compound	symmetry	functional	remark	energy of mixing from SiO2 and CO2 in the P1 structure [meV/atom]
SiC3O8	C2	HSE06	doubtful: the cell and its end members may not have kept one structure	27.26